First-principles data

Task: estimate the r²SCAN shifted to the HSE06 gap result for CoNbSn half-Heusler.
Answer: direct absorption at 589 nm 24 per μm and efficiency of an ideal solar cell 0.5 μm thick by direct absorption 23.6 %

Task: estimate the r²SCAN shifted to the HSE06 gap result for CaAgP (space group F-43m).
Answer: direct absorption at 589 nm 5.4 per μm and efficiency of an ideal solar cell 0.5 μm thick by direct absorption 31.9 %

Q: What does r²SCAN+rVV10 shifted to the HSE06 gap give for FrPaTe₃ (space group No. 221)?
A: The direct absorption at 589 nm is 19 per μm and the efficiency of an ideal solar cell 0.5 μm thick by direct absorption is 27.1 %.

Q: What does r²SCAN+rVV10 shifted to the HSE06 gap give for AgCaSb (space group No. 216)?
A: The direct absorption at 589 nm is 27 per μm and the efficiency of an ideal solar cell 0.5 μm thick by direct absorption is 13.2 %.

Q: What does r²SCAN shifted to the HSE06 gap give for CaKNaSn (space group No. 216)?
A: The direct absorption at 589 nm is 43 per μm and the efficiency of an ideal solar cell 0.5 μm thick by direct absorption is 21.7 %.

Q: What does r²SCAN+rVV10 shifted to the HSE06 gap give for Br₆Cs₂S (space group No. 225)?
A: The direct absorption at 589 nm is 0.00 per μm and the efficiency of an ideal solar cell 0.5 μm thick by direct absorption is 11.4 %.

Task: estimate the r²SCAN shifted to the HSE06 gap result for IrSiV (space group No. 216).
Answer: direct absorption at 589 nm 22 per μm and efficiency of an ideal solar cell 0.5 μm thick by direct absorption 11.2 %

Task: estimate the r²SCAN+rVV10 shifted to the HSE06 gap result for AuBaP (space group No. 198).
Answer: direct absorption at 589 nm 23 per μm and efficiency of an ideal solar cell 0.5 μm thick by direct absorption 27.2 %